Computed values

According to r²SCAN, the N–vacancy complex (NO–VAl) in corundum (aluminum oxide) (energetically preferred configuration in each charge state) (remark: the supercell may bias an open shell's anisotropy; not checked against measurements) has a rate of change of the formation energy with equibiaxial tensile strain in (001), charge -3, Fermi level at the top of the valence band of -410 meV/%, a rate of change of the formation energy with uniaxial-stress tensile strain along [100], q = -3, Fermi energy at the valence band edge, lowest value over orientations of -151 meV/% and an upper limit over orientations of the formation energy vs. tensile strain slope, uniaxial stress along [100], charge -3, Fermi energy at the valence band edge of -134 meV/%. At the DD-r2SCAN level, the Ti–vacancy complex (TiHf–VO) in polar orthorhombic hafnia (Pca21, No. 29) (energetically preferred configuration in each charge state) (remark: the supercell may bias an open shell's anisotropy; not checked against measurements) shows a rate of change of the formation energy with equibiaxial tensile strain in (001), charge -1, Fermi level at the top of the valence band of 27 meV/% and a first derivative of the defect formation energy with respect to tensile strain, [100] uniaxial stress, q = -1, Fermi level pinned at the top of the valence band of 24 meV/%.